| Crystal | Space group | Theory | Cell volume per atom [Å³/atom] |
|---|---|---|---|
| orthorhombic Ag₃Co₅ | Cmmm | PET-OMat-S (machine-learned potential) | 14 |
| tetragonal Co₄NbRu₂W | P4mm | PBEsol | 12 |
| cubic Bi₂Mg₆N | Fm-3m | r2SCAN | 20 |
| monoclinic Mo₃Ti₄ | Cm | EAM (force field) | 17 |